Computed values

formula, symmetry, case, theory, electron affinity [eV]
monoclinic ordered BeCd₀.₅Zn₀.₅Te₁.₅Se₀.₅ (010), "Cm, no. 8", slab thickness = 8.2 Å, r2SCAN, 3.2